Calculated properties

Task: estimate the PBEsol + Landauer transport result for Ag at the symmetric (11-22)[1-100] tilt GB in Ru (hcp) (Ru-site substitution, solute areal density 1.06 nm⁻²) (remark: the same calculation in r2SCAN missed its lab check on pure metals' clean boundaries; may not be converged).
Answer: segregation-induced change in GB specific resistance 0.061 fΩ m², specific resistance 0.455 fΩ m², mean electron reflectance 43.2 % and Landauer–Büttiker conductance per unit area 0.9499 ×10¹⁵ S/m²

Q: What does PBEsol+SOC + Landauer transport give for the P-decorated Σ9 (114)[1-10] symmetric tilt grain boundary in bcc W (interstitial site, solute coverage 1.17 atoms/nm²) (remark: the same calculation in r2SCAN missed its lab check on pure metals' clean boundaries; may not be converged)?
A: The segregation-induced change in GB specific resistance is 0.040 fΩ m², the specific resistance is 1.64 fΩ m², the mean electron reflectance is 56.9 % and the Landauer–Büttiker conductance per unit area is 0.3478 ×10¹⁵ S/m².

Task: estimate the LAK + Landauer transport result for H at the interface of a Σ13 (510)[001] symmetric tilt bicrystal of fcc Cu (interstitial site, solute coverage 1.02 atoms/nm²) (remark: the same calculation in r2SCAN missed its lab check on pure metals' clean boundaries; may not be converged).
Answer: segregation-induced change in GB specific resistance 0.026 fΩ m², specific resistance 0.141 fΩ m², mean electron reflectance 13.7 % and Landauer–Büttiker conductance per unit area 0.9713 ×10¹⁵ S/m²

Q: What does LAK + Landauer transport give for ruthenium at a Σ7 (321)[-111] symmetrical tilt grain boundary in face-centered cubic iridium (Ir-site substitution, solute areal density 1.21 nm⁻²) (remark: the same calculation in r2SCAN missed its lab check on pure metals' clean boundaries; the solute hardly binds there; the solute's site lies off the boundary plane; may not be converged)?
A: The segregation-induced change in GB specific resistance is 0.027 fΩ m², the specific resistance is 0.843 fΩ m², the mean electron reflectance is 62.4 % and the Landauer–Büttiker conductance per unit area is 0.7407 ×10¹⁵ S/m².